{"formula": "bare anatase TiO2(101)", "case": "ordered monolayer of the thiol C12H26S (R-SH → RS* + H*, R = dodecyl, H* on a surface anion), 5.17 molecules per nm², 2 per cell", "xc": "optB88-vdW on rev-vdW-DF2 geometries", "remark": "not checked against measurements; protons moved, so the layer isn't quite the equation's product", "reaction energy per molecule (from the uncoated surface and the gas, negative if favourable) [eV]": -2.16}